First-principles data

h-BN, B vacancy (VB), at the measured lattice, charge -2, spin 1/2, about Cs symmetry by r²SCAN on HSE06 geometries → total spin population on the B atoms 0.01 electrons, total spin population on the N atoms 0.99 electrons
4H-SiC (space group P63mc), B–O defect pair (B_Si–O_i), 4H polytype, charge 0, spin 1/2, on the hexagonal site of Si, about C1 symmetry by DD-PBE0 on HSE06 geometries → total spin population on the B atoms 0.02 electrons, total spin population on the C atoms 0.84 electrons, total spin population on the O atoms 0.07 electrons, total spin population on the Si atoms 0.07 electrons